First-principles data

With scalar-relativistic Hartree-Fock, we obtain for the isolated neutral Rb–Au diatomic system (lowest-lying state found, measured from the free-atom dissociation limit) (remark: not checked against measurements) an interaction energy at a separation of 0.35 Å of 9951.9 eV, an interaction energy at a separation of 0.4 Å of 6868.5 eV, an interaction energy at a separation of 0.45 Å of 4837.8 eV, an interaction energy at a separation of 0.5 Å of 3434.5 eV, an interaction energy at a separation of 0.6 Å of 1843.1 eV and an interaction energy at a separation of 0.7 Å of 1074.0 eV.
Calculations on an isolated pair of neutral Cr and Lu atoms (lowest electronic state found, relative to the separate atoms) with scalar-relativistic Hartree-Fock (remark: not checked against measurements) yield an interaction energy at a separation of 0.7 Å of 636.4 eV, an interaction energy at a separation of 0.8 Å of 364.0 eV, an interaction energy at a separation of 0.9 Å of 213.4 eV, an interaction energy at a separation of 1 Å of 130.6 eV, an interaction energy at a separation of 1.1 Å of 83.54 eV and an interaction energy at a separation of 1.2 Å of 54.98 eV.
Calculations on the isolated neutral B–Zn diatomic system (lowest-lying state found, measured from the free-atom dissociation limit) with scalar-relativistic ωB97M-V (remark: not checked against measurements) yield an interaction energy at a separation of 0.8 Å of 62.29 eV, an interaction energy at a separation of 0.9 Å of 39.58 eV, an interaction energy at a separation of 1 Å of 25.91 eV, an interaction energy at a separation of 1.1 Å of 17.14 eV, an interaction energy at a separation of 1.2 Å of 11.31 eV and an interaction energy at a separation of 1.3 Å of 7.398 eV.
With scalar-relativistic r2SCAN, we obtain for the isolated neutral O–Rb diatomic system (lowest-lying state found, measured from the free-atom dissociation limit) (remark: not checked against measurements) an interaction energy at a separation of 0.15 Å of 9845.5 eV, an interaction energy at a separation of 0.2 Å of 5727.6 eV, an interaction energy at a separation of 0.25 Å of 3689.1 eV, an interaction energy at a separation of 0.3 Å of 2441.5 eV, an interaction energy at a separation of 0.35 Å of 1665.1 eV and an interaction energy at a separation of 0.4 Å of 1171.3 eV.
With scalar-relativistic LDA, we obtain for the isolated neutral Be–Te diatomic system (lowest-lying state found, measured from the free-atom dissociation limit) (remark: not checked against measurements) an interaction energy at a separation of 1.5 Å of 2.609 eV, an interaction energy at a separation of 1.6 Å of 0.158 eV, an interaction energy at a separation of 1.8 Å of -2.424 eV and an interaction energy at a separation of 2 Å of -3.191 eV.
With scalar-relativistic Hartree-Fock, we obtain for the isolated neutral Zn–Hf diatomic system (lowest-lying state found, measured from the free-atom dissociation limit) (remark: not checked against measurements) an interaction energy at a separation of 0.35 Å of 7641.2 eV, an interaction energy at a separation of 0.4 Å of 5134.4 eV, an interaction energy at a separation of 0.45 Å of 3581.4 eV, an interaction energy at a separation of 0.5 Å of 2567.2 eV, an interaction energy at a separation of 0.6 Å of 1376.2 eV and an interaction energy at a separation of 0.7 Å of 747.3 eV.
Calculations on the isolated neutral Ti–Bi diatomic system (lowest-lying state found, measured from the free-atom dissociation limit) with scalar-relativistic r2SCAN (remark: not checked against measurements; r2SCAN's free Ti atom has a configuration that isn't the lowest in CCSD(T); lacks spin-orbit coupling, which matters here) yield an interaction energy at a separation of 1.1 Å of 134.9 eV, an interaction energy at a separation of 1.2 Å of 91.29 eV, an interaction energy at a separation of 1.3 Å of 61.14 eV, an interaction energy at a separation of 1.4 Å of 40.95 eV, an interaction energy at a separation of 1.5 Å of 27.54 eV and an interaction energy at a separation of 1.6 Å of 18.09 eV.
Calculations on the isolated neutral Ca–Fe diatomic system (lowest-lying state found, measured from the free-atom dissociation limit) with scalar-relativistic LDA (remark: not checked against measurements) yield an interaction energy at a separation of 0.2 Å of 9783.8 eV, an interaction energy at a separation of 0.25 Å of 6078.7 eV, an interaction energy at a separation of 0.3 Å of 3914.7 eV, an interaction energy at a separation of 0.35 Å of 2616.2 eV, an interaction energy at a separation of 0.4 Å of 1821.5 eV and an interaction energy at a separation of 0.45 Å of 1319.2 eV.
Calculations on the isolated neutral Cs–W diatomic system (lowest-lying state found, measured from the free-atom dissociation limit) with scalar-relativistic r2SCAN (remark: not checked against measurements; lacks spin-orbit coupling, which matters here) yield an interaction energy at a separation of 2 Å of 5.523 eV, an interaction energy at a separation of 2.2 Å of 2.134 eV, an interaction energy at a separation of 2.4 Å of 0.570 eV, an interaction energy at a separation of 2.6 Å of -0.234 eV and an interaction energy at a separation of 2.8 Å of -0.680 eV.
With scalar-relativistic MP2, we obtain for an isolated pair of neutral Si and Y atoms (lowest electronic state found, relative to the separate atoms) (remark: not checked against measurements) an interaction energy at a separation of 1.2 Å of 49.14 eV, an interaction energy at a separation of 1.3 Å of 31.82 eV, an interaction energy at a separation of 1.4 Å of 20.52 eV, an interaction energy at a separation of 1.8 Å of 2.456 eV, an interaction energy at a separation of 2 Å of -0.285 eV and an interaction energy at a separation of 2.2 Å of -1.366 eV.
With scalar-relativistic Hartree-Fock, we obtain for the isolated neutral Te–I diatomic system (lowest-lying state found, measured from the free-atom dissociation limit) (remark: not checked against measurements) an interaction energy at a separation of 1.4 Å of 71.21 eV, an interaction energy at a separation of 1.5 Å of 49.64 eV, an interaction energy at a separation of 1.6 Å of 34.32 eV, an interaction energy at a separation of 1.8 Å of 15.56 eV, an interaction energy at a separation of 2 Å of 6.188 eV and an interaction energy at a separation of 2.2 Å of 1.764 eV.
Calculations on the isolated neutral Mo–I diatomic system (lowest-lying state found, measured from the free-atom dissociation limit) with scalar-relativistic PBE0 (remark: not checked against measurements) yield an interaction energy at a separation of 0.35 Å of 8570.4 eV, an interaction energy at a separation of 0.4 Å of 5895.5 eV, an interaction energy at a separation of 0.45 Å of 4244.6 eV, an interaction energy at a separation of 0.5 Å of 3159.6 eV, an interaction energy at a separation of 0.6 Å of 1816.7 eV and an interaction energy at a separation of 0.7 Å of 1052.7 eV.
With scalar-relativistic LDA, we obtain for the isolated neutral H–Nb diatomic system (lowest-lying state found, measured from the free-atom dissociation limit) (remark: not checked against measurements) an interaction energy at a separation of 1.2 Å of 0.645 eV, an interaction energy at a separation of 1.3 Å of -0.966 eV and an interaction energy at a separation of 1.4 Å of -1.993 eV.
Calculations on the isolated neutral H–He diatomic system (lowest-lying state found, measured from the free-atom dissociation limit) with scalar-relativistic PBE0 (remark: not checked against measurements) yield an interaction energy at a separation of 0.05 Å of 468.8 eV, an interaction energy at a separation of 0.07 Å of 306.9 eV, an interaction energy at a separation of 0.1 Å of 188.1 eV, an interaction energy at a separation of 0.125 Å of 134.6 eV, an interaction energy at a separation of 0.15 Å of 100.3 eV and an interaction energy at a separation of 0.2 Å of 60.43 eV.
Calculations on the isolated neutral Ar–Mo diatomic system (lowest-lying state found, measured from the free-atom dissociation limit) with scalar-relativistic r2SCAN (remark: not checked against measurements) yield an interaction energy at a separation of 0.6 Å of 799.8 eV, an interaction energy at a separation of 0.7 Å of 492.3 eV, an interaction energy at a separation of 0.8 Å of 309.7 eV, an interaction energy at a separation of 0.9 Å of 193.5 eV, an interaction energy at a separation of 1 Å of 124.0 eV and an interaction energy at a separation of 1.1 Å of 82.48 eV.
With scalar-relativistic LDA, we obtain for the isolated neutral V–Re diatomic system (lowest-lying state found, measured from the free-atom dissociation limit) (remark: not checked against measurements) an interaction energy at a separation of 0.7 Å of 655.6 eV, an interaction energy at a separation of 0.8 Å of 365.9 eV and an interaction energy at a separation of 0.9 Å of 207.4 eV.
With scalar-relativistic LDA, we obtain for the In + In system (two neutral atoms in free space) (lowest-lying state found, measured from the free-atom dissociation limit) (remark: not checked against measurements) an interaction energy at a separation of 1.4 Å of 46.89 eV, an interaction energy at a separation of 1.5 Å of 30.07 eV, an interaction energy at a separation of 1.6 Å of 19.17 eV, an interaction energy at a separation of 1.8 Å of 7.288 eV, an interaction energy at a separation of 2 Å of 2.015 eV and an interaction energy at a separation of 2.2 Å of -0.333 eV.
With scalar-relativistic r2SCAN, we obtain for the isolated neutral Ru–Sb diatomic system (lowest-lying state found, measured from the free-atom dissociation limit) (remark: not checked against measurements) an interaction energy at a separation of 0.35 Å of 8660.2 eV, an interaction energy at a separation of 0.4 Å of 5959.3 eV, an interaction energy at a separation of 0.45 Å of 4292.5 eV, an interaction energy at a separation of 0.5 Å of 3192.0 eV, an interaction energy at a separation of 0.6 Å of 1826.7 eV and an interaction energy at a separation of 0.7 Å of 1047.8 eV.
Calculations on an isolated pair of neutral As and Se atoms (lowest electronic state found, relative to the separate atoms) with scalar-relativistic PBE0 (remark: not checked against measurements) yield an interaction energy at a separation of 0.25 Å of 11336.1 eV, an interaction energy at a separation of 0.3 Å of 7345.5 eV, an interaction energy at a separation of 0.35 Å of 4886.1 eV, an interaction energy at a separation of 0.4 Å of 3412.5 eV, an interaction energy at a separation of 0.45 Å of 2440.8 eV and an interaction energy at a separation of 0.5 Å of 1775.9 eV.
With scalar-relativistic ωB97M-V, we obtain for the isolated neutral Al–Ni diatomic system (lowest-lying state found, measured from the free-atom dissociation limit) (remark: not checked against measurements) an interaction energy at a separation of 1.1 Å of 31.64 eV, an interaction energy at a separation of 1.2 Å of 19.33 eV, an interaction energy at a separation of 1.3 Å of 11.71 eV, an interaction energy at a separation of 1.4 Å of 6.840 eV, an interaction energy at a separation of 1.5 Å of 3.666 eV and an interaction energy at a separation of 1.6 Å of 1.593 eV.
With scalar-relativistic ωB97M-V, we obtain for the isolated neutral Y–Hg diatomic system (lowest-lying state found, measured from the free-atom dissociation limit) (remark: not checked against measurements) an interaction energy at a separation of 1.4 Å of 50.84 eV, an interaction energy at a separation of 1.5 Å of 34.88 eV, an interaction energy at a separation of 1.6 Å of 24.20 eV, an interaction energy at a separation of 1.8 Å of 11.93 eV, an interaction energy at a separation of 2 Å of 5.973 eV and an interaction energy at a separation of 2.2 Å of 2.870 eV.
With scalar-relativistic LDA, we obtain for an isolated pair of neutral Nb and Te atoms (lowest electronic state found, relative to the separate atoms) (remark: not checked against measurements) an interaction energy at a separation of 2.4 Å of -5.076 eV.
Calculations on the isolated neutral K–Bi diatomic system (lowest-lying state found, measured from the free-atom dissociation limit) with scalar-relativistic Hartree-Fock (remark: not checked against measurements; lacks spin-orbit coupling, which matters here) yield an interaction energy at a separation of 1.8 Å of 13.59 eV, an interaction energy at a separation of 2 Å of 7.760 eV, an interaction energy at a separation of 2.2 Å of 4.752 eV, an interaction energy at a separation of 2.4 Å of 2.587 eV, an interaction energy at a separation of 2.6 Å of 1.366 eV and an interaction energy at a separation of 2.8 Å of 0.668 eV.
Calculations on an isolated pair of neutral Xe and Bi atoms (lowest electronic state found, relative to the separate atoms) with scalar-relativistic r2SCAN (remark: not checked against measurements) yield an interaction energy at a separation of 0.4 Å of 9435.8 eV, an interaction energy at a separation of 0.45 Å of 6654.5 eV, an interaction energy at a separation of 0.5 Å of 4854.9 eV, an interaction energy at a separation of 0.6 Å of 2725.0 eV, an interaction energy at a separation of 0.7 Å of 1598.9 eV and an interaction energy at a separation of 0.8 Å of 990.0 eV.
Calculations on the isolated neutral Zn–Hg diatomic system (lowest-lying state found, measured from the free-atom dissociation limit) with scalar-relativistic CCSD(T) (remark: not checked against measurements) yield an interaction energy at a separation of 0.8 Å of 505.9 eV, an interaction energy at a separation of 0.9 Å of 313.6 eV, an interaction energy at a separation of 1 Å of 199.9 eV, an interaction energy at a separation of 1.1 Å of 129.1 eV, an interaction energy at a separation of 1.2 Å of 83.01 eV and an interaction energy at a separation of 1.3 Å of 53.77 eV.
With scalar-relativistic MP2, we obtain for the isolated neutral Ni–Sn diatomic system (lowest-lying state found, measured from the free-atom dissociation limit) (remark: not checked against measurements; less sure, as one determinant describes the pair poorly) an interaction energy at a separation of 2.2 Å of -1.872 eV.
With scalar-relativistic r2SCAN, we obtain for an isolated pair of neutral Co and Mo atoms (lowest electronic state found, relative to the separate atoms) (remark: not checked against measurements; r2SCAN's free Co atom has a configuration that isn't the lowest in CCSD(T)) an interaction energy at a separation of 0.9 Å of 171.1 eV, an interaction energy at a separation of 1 Å of 100.8 eV, an interaction energy at a separation of 1.1 Å of 59.34 eV, an interaction energy at a separation of 1.2 Å of 34.35 eV, an interaction energy at a separation of 1.3 Å of 19.25 eV and an interaction energy at a separation of 1.4 Å of 10.34 eV.
Calculations on the isolated neutral O–As diatomic system (lowest-lying state found, measured from the free-atom dissociation limit) with scalar-relativistic PBE0 (remark: not checked against measurements) yield an interaction energy at a separation of 0.45 Å of 732.7 eV, an interaction energy at a separation of 0.5 Å of 535.3 eV, an interaction energy at a separation of 0.6 Å of 304.1 eV, an interaction energy at a separation of 0.7 Å of 182.6 eV, an interaction energy at a separation of 0.8 Å of 109.8 eV and an interaction energy at a separation of 0.9 Å of 62.58 eV.
With scalar-relativistic CCSD(T), we obtain for the isolated neutral Ne–Ba diatomic system (lowest-lying state found, measured from the free-atom dissociation limit) (remark: not checked against measurements) an interaction energy at a separation of 0.2 Å of 9824.7 eV, an interaction energy at a separation of 0.25 Å of 6052.0 eV, an interaction energy at a separation of 0.3 Å of 4020.7 eV, an interaction energy at a separation of 0.4 Å of 1986.0 eV, an interaction energy at a separation of 0.45 Å of 1435.1 eV and an interaction energy at a separation of 0.5 Å of 1062.8 eV.
Calculations on the isolated neutral B–Zr diatomic system (lowest-lying state found, measured from the free-atom dissociation limit) with scalar-relativistic CCSD(T) (remark: not checked against measurements) yield an interaction energy at a separation of 0.125 Å of 9355.8 eV, an interaction energy at a separation of 0.15 Å of 6753.2 eV, an interaction energy at a separation of 0.2 Å of 3930.6 eV, an interaction energy at a separation of 0.25 Å of 2552.3 eV, an interaction energy at a separation of 0.3 Å of 1739.2 eV and an interaction energy at a separation of 0.35 Å of 1202.3 eV.
Calculations on an isolated pair of neutral Ar and Co atoms (lowest electronic state found, relative to the separate atoms) with scalar-relativistic ωB97M-V (remark: not checked against measurements) yield an interaction energy at a separation of 1.8 Å of 2.615 eV, an interaction energy at a separation of 2 Å of 1.458 eV, an interaction energy at a separation of 2.2 Å of 0.889 eV, an interaction energy at a separation of 2.4 Å of 0.649 eV, an interaction energy at a separation of 2.6 Å of 0.439 eV and an interaction energy at a separation of 2.8 Å of 0.268 eV.
With scalar-relativistic ωB97M-V, we obtain for the isolated neutral Ne–Ta diatomic system (lowest-lying state found, measured from the free-atom dissociation limit) (remark: not checked against measurements) an interaction energy at a separation of 0.25 Å of 6979.5 eV, an interaction energy at a separation of 0.3 Å of 4491.7 eV, an interaction energy at a separation of 0.35 Å of 2976.3 eV, an interaction energy at a separation of 0.4 Å of 2050.5 eV, an interaction energy at a separation of 0.45 Å of 1459.8 eV and an interaction energy at a separation of 0.5 Å of 1061.7 eV.